DFT results

rhodium (111) surface, bare before adsorption, with 8.0 × 10¹⁴ F atoms/cm² adsorbed, removal of one surface atom as RhF3(g), 0.75 nm² surface cell | RPBE//r²SCAN+rVV10 (remark: not checked against measurements; an upper bound; r2SCAN+rVV10's magnetism here may be an artefact) | lowest removal energy found among the sites, with any ligands supplied by the surface 2.87 eV
initially bare Si(100), with buckled dimers (p(2×2)), after adsorbing 6.8 I per nm², removal of one surface atom as SiI(g), 1.18 nm² cell | r²SCAN+rVV10 (remark: not checked against measurements; an upper bound) | lowest removal energy found among the sites, with any ligands supplied by the surface 5.55 eV
(2×1)-reconstructed Ge(100) carrying one H on every dimer atom and 4.7 adsorbed HCl/nm², removal of one surface atom as GeCl4(g), 1.28 nm² surface cell | rev-vdW-DF2//r²SCAN+rVV10 (remark: not checked against measurements; a rebuilt layer, which a real surface needn't reach; an upper bound) | lowest removal energy found among the sites, with any ligands supplied by the surface 2.60 eV
4H-SiC(000-1) terminated by one H per top-layer C atom, after adsorption of 1.0 HF nm⁻², removal of one surface atom as SiF(g), 0.98 nm² surface cell | rev-vdW-DF2//r²SCAN+rVV10 (remark: not checked against measurements; a rebuilt layer, which a real surface needn't reach; an upper bound; on the hexagonally stacked one of this polytype's two terraces) | lowest removal energy found among the sites, with any ligands supplied by the surface 8.93 eV
initially bare tetragonal SrTiO3(001), SrO-ended, after adsorbing 7.4 HCl per nm², removal of one surface atom as SrCl2(g), 1.21 nm² cell | r²SCAN+rVV10 (remark: not checked against measurements; a rebuilt layer, which a real surface needn't reach; an upper bound) | lowest removal energy found among the sites, with any ligands supplied by the surface 3.73 eV
initially bare GaN(10-10) after substitution of 6.1 N per nm², each by 3 F, removal of one surface atom as GaF3(g), 0.99 nm² surface cell | rev-vdW-DF2//r²SCAN+rVV10 (remark: not checked against measurements; a rebuilt layer, which a real surface needn't reach; an upper bound) | lowest removal energy found among the sites, with any ligands supplied by the surface 1.72 eV
initially bare monoclinic HfO2(-111), after adsorbing 5.3 HCl per nm², removal of one surface atom as H2O(g), 1.31 nm² cell | rev-vdW-DF2//r²SCAN+rVV10 (remark: not checked against measurements; a rebuilt layer, which a real surface needn't reach; an upper bound) | lowest removal energy found among the sites, with any ligands supplied by the surface 1.34 eV